Simulation summary

Crystal	Case	Theory	Remark	Thermodynamic charge-state transition energy (+1/0) measured from the valence band top of 4H-SiC [eV]
near-interfacial C-site Si in the SiO$_2$/4H-SiC(1$\bar{1}$00) system	in 4H-SiC, d = 2.1 Å from interface 2, site CN = 4 (Si)	r2SCAN meta-GGA	one site in one model; a metastable level in HSE06; the same calculation in HSE06 missed its lab check	0.09